α-quartz SiO2 in P3221, P on Si's site next to Sn on Si's site, net spin 0 μB at charge +1 and 1 μB at charge 0 by HISS (remark: one vibration describes it poorly; such values missed their lab check) → Huang–Rhys S of the final charge state +1 after a vertical transition at the geometry of charge state 0 100, effective phonon energy at charge +1, +1/0 configuration coordinate 20 meV, Huang–Rhys S of the final charge state 0 after a vertical transition at the geometry of charge state +1 66, effective phonon energy at charge 0, +1/0 configuration coordinate 25 meV, luminescence band width at 0 K for capture of a hole by the defect with charge 0 0.64 eV